DFT results

| Formula | Space group | System | Theory | Result |
|---|---|---|---|---|
| Ga$_{6}$AlN$_{7}$ | #8 | neutral vacancy on the N sublattice ($\mathrm{V_{N}}$) (site 2 of 7), calculated in a cell of 28 atoms | DFT-r2SCAN | calculated widest gap near the Fermi level 2.329 eV; calculated gap between filled and empty levels 0.000 eV |
| Fr$_{2}$TlTaO$_{4}$ | #44 | neutral vacancy on the Tl sublattice ($\mathrm{V_{Tl}}$), calculated in a cell of 32 atoms | DFT-HSE06 | calculated widest gap near the Fermi level 2.541 eV; calculated gap between filled and empty levels 1.474 eV; net spin moment of the cell 1 μB; largest spin moment on one atom 0.182 μB |
| LaGe$_{2}$NbO$_{8}$ | #82 | neutral vacancy on the Nb sublattice ($\mathrm{V_{Nb}}$), calculated in a cell of 60 atoms | DFT-HSE06 | calculated widest gap near the Fermi level 2.435 eV; calculated gap between filled and empty levels 0.274 eV; net spin moment of the cell 3 μB; largest spin moment on one atom 0.561 μB |
| ZrS$_{2}$ | - | N substitutional on S ($\mathrm{N_{S}}$) in a sheet, on 1 of 24 sublattice sites | DFT (LDA) | calculated widest gap near the Fermi level 1.191 eV; calculated gap between filled and empty levels 0.000 eV |